Calculated properties

HISS run on β-Ga2O3, O–H defect pair (O_i–H_i), net spin 0 μB at charge +1 and 1 μB at charge 0 (remark: a lower electronic state was found; one charge is never the lowest (negative U); one vibration describes it poorly; such values missed their lab check) finished: dimensionless Huang–Rhys coupling constant S for the defect relaxing in charge state +1 from its charge 0 geometry = 78, effective harmonic phonon energy of the q = +1 potential energy curve in the +1/0 configuration coordinate diagram = 47 meV, effective harmonic phonon energy of the q = 0 potential energy curve in the +1/0 configuration coordinate diagram = 45 meV